Simulation summary

We ran DFT-PBEsol on In2GaAlO6 [P-6m2] and found that its m_e* is 0.23 mₑ.